* perovskite SrZrO3 with 1 W for Zr and 1 Sr vacancy in 8 formula units, lowest arrangement found, stress-free, space group P1: PBEsol (remark: not checked against measurements) lowest zone-center optical phonon frequency of the 39-atom cell without LO-TO splitting 63 cm^-1, frequency of the highest zone-center optical mode (39 atoms per cell, no LO/TO splitting) 834 cm^-1